Simulation summary

BaSr2Cr2O8 (space group C2); r²SCAN+U (remark: has imaginary modes; without LO-TO splitting); highest optical phonon frequency at Γ: 865 1/cm